Simulation summary

InNi2Sn (P4/mmm), on the lattice of PdNi2Sn | AM05 | total magnetic moment per atom: 0.00 μB/atom
CoRu3Ni4 (#123), same cell size and shape as CoPt3Ni4 | WC | total magnetic moment per atom: 0.34 μB/atom